Calculated properties

When LuScTiCo3 in C2/m is calculated with GGA-PBEsol, the ρ is 8.440 g/cm³, the avg. NN distance rNN is 2.561 Å, the unit-cell parameter a is 8.752 Å, the b is 6.087 Å, the cell parameter along the c axis is 6.919 Å and the ∠(a, c) of the conventional cell is 108.3 °.